Calculated properties

Formula & Space group & System & Method & Best power factor with electrons, as a mean over directions, by a model fitted to full matrix elements [μW/(cm K²)] \\
\hline
tetragonal MgGeAs$_2$ & #122 & carriers: electrons & a model fitted to full electron-phonon transport (PBEsol, on bands fitted to HSE06's) & 17 \\